According to PBEsol, Sc₂GaSb (No. 63) (uniaxially strained by -1.2% along [001]) has a V/N of 21.9 Å³ per atom. At the PET-OMat-S (machine-learned potential) level, Cr3W6Re2 (C2/m) shows a formation energy of 0.09 eV/atom. At the PBEsol level, Hf₅Sc₂N₃ (No. 166) shows a V/N of 15.9 Å³ per atom. According to PBEsol, Ta₄ReWMnCr (No. 25) has a formation energy of -0.18 eV/atom.